Computed values

Au7Cu (Fmmm) by r2SCAN meta-GGA -> softest optical mode frequency at q = 0 (negative if unstable) 34.40 1/cm
AgPAsN (C2), ordering with C2 symmetry, 36% of pairs unlike by r2SCAN meta-GGA -> volume 18.2 A^3/atom